At the HSE06 level, orthorhombic YScPd(001) surface [#62] (film thickness 8.3 Å) shows a N(E) within ~0.2 eV of E_F of 0.915 states/eV per atom.

According to rMS-RPBEl, monoclinic Zn2Cr3O8(100) surface [#12] (film thickness 9.5 Å) (remark: doubtful: it includes the strain energy of another functional's geometry) has a surface energy of 0.34 J/m^2.

At the HSE06 level, Br substituting for Cl in Cs2NaUCl6 [Fm-3m] (1 in 18) shows a calculated width of the largest electronic gap close to E_F of 2.935 eV, a net spin magnetic moment per cell of 9 Bohr magnetons and a maximum spin magnetic moment on a single atom of 2.703 Bohr magnetons.

At the HSE06 level, a Br-for-I substitution (Br_I) in orthorhombic Li3ClI2 [#44] (1 in every 10 substituted) shows a unit-cell edge length a of 4.301 Å, a b lattice parameter of 12.95 Å, a cell length c of 5.988 Å, an average distance from the impurity site to the 4 nearest atoms of 2.567 Å and a per-atom volume change ΔV/V_0 of -1.787 %.

According to PBEsol, tetragonal LaAg2Zn2(100) surface [#139] (film thickness 6.4 Å) has a N(E) within ~0.2 eV of E_F of 0.726 states/eV per atom.

At the PBEsol level, CrFePd2Pt4 [P4/mmm] shows a ΔE_f of -0.16 eV/atom.

According to HSE06, a neutral Sb-on-Zn antisite defect (Sb_Zn) (site 1 of 2) in tetragonal Zn3GeSb4 [#121] (32-atom supercell, referenced to the pure elements) (remark: doubtful: it includes the strain energy of another functional's geometry) has an E_form of -0.48 eV.

At the r2SCAN+D3(BJ) level, an atomically thin sheet of monoclinic Hf5S8Se2 [#12] (2 layers thick) shows an ionization potential (IP) of 6.40 eV.

At the PBEsol+SOC level, CoFCl [P21/m] shows a magnetic moment of 1.00 μB per atom.

At the HSE06 level, the (110) surface of ThNiSi [I41md] (5.7 Å film) shows a vacuum work function of 3.48 eV.

At the PBEsol level, orthorhombic Fr3KBr3Cl [#38] shows a modulus of rigidity (Hill average) of 5.78 GPa, an aggregate Young's modulus Y (VRH) of 15.10 GPa, a Γ-point frequency of the computational cell's topmost phonon branch of 123.4 cm^-1, a mixing energy relative to Fr3KBr4 and Fr3KCl4 in the Cmmm structure of 5.244 meV atom⁻¹, a Poisson's ratio (Hill) of 0.307 and a longitudinal sound velocity v_l (polycrystalline) of 2.132 km/s.

At the PBEsol level, a Ga-for-Sn substitution (Ga_Sn) (site 2 of 2) in rhombohedral Sn2BiTaO6 [#146] (1 in every 8 substituted) (remark: doubtful: it includes the strain energy of another functional's geometry) shows an energy of substitution of 0.69 eV.

According to r2SCAN+rVV10, Te substituting for As in Al4P2AsSb [Amm2] (1 in 6) has a calculated width of the largest electronic gap close to E_F of 0.598 eV and a calculated gap between the highest occupied and lowest unoccupied levels of 0.000 eV.

According to PBEsol, monoclinic AgAuTe [#12] has a bulk modulus B_0 of 38 GPa.

According to r²SCAN, orthorhombic Cd2HgMg2S4Se [#44] has a mean atomic volume of 20.1 Å³ per atom.

According to HSE06, monoclinic CsLiPbSe2(110) surface [#12] (film thickness 8.6 Å) has an E_vac − E_CBM of 1.63 eV.

According to r²SCAN, a Hf-for-Mo substitution (Hf_Mo) in A15 Mo3Ir (4.17% Hf substitution) has a unit-cell edge length a of 4.982 Å, an average distance from the impurity site to the 14 nearest atoms of 2.924 Å and a per-atom volume change ΔV/V_0 of 0.958 %.

According to HSE06, tetragonal KNaEuNbO5(100) surface [#129] (film thickness 8.5 Å) (remark: doubtful: it includes the strain energy of another functional's geometry) has a surface energy of 0.74 J/m^2.

According to PBEsol+D3(BJ), monoclinic InGa3Al2P6(100) surface [#5] (film thickness 5.9 Å) (remark: doubtful: it includes the strain energy of another functional's geometry) has a surface energy of 1.27 J/m^2.

According to BEEF-vdW, a Te-for-As substitution (Te_As) (site 1 of 2) in monoclinic Nb4AsP3 [#8] (1 in every 4 substituted) (remark: doubtful: the average over energy may be far from the value at the Fermi level itself, and can even change the other way) has a N(E) within ~0.4 eV of E_F of 0.306 states/eV per atom.

According to PBEsol, a neutral Sr-on-Ca antisite in Sr2CaAu2 [P4/mbm] (40-atom cell) has a N(E) within ~0.4 eV of E_F of 0.579 states/eV per atom.

According to r²SCAN, a neutral vacancy on the Sn sublattice (V_Sn) (next to 6 Te) in trigonal Pb4Sn2S3Te3 [#156] (supercell of 48 atoms) has a calculated width of the largest electronic gap close to E_F of 0.658 eV and a calculated gap between the highest occupied and lowest unoccupied levels of 0.000 eV.

According to TM, Ir substituting for Ge in stannite Cu2ZnGeSe4 [I-42m] (1 in 4) (remark: doubtful: it includes the strain energy of another functional's geometry) has an energy of substitution of 2.08 eV.

According to r²SCAN, a Mg-for-Ti substitution (Mg_Ti) in B11 TiAg [#129] (1 in every 16 substituted) has a unit-cell edge length a of 2.891 Å, a cell length c of 8.243 Å, an average distance from the impurity site to the 12 nearest atoms of 2.890 Å and a per-atom volume change ΔV/V_0 of 0.537 %.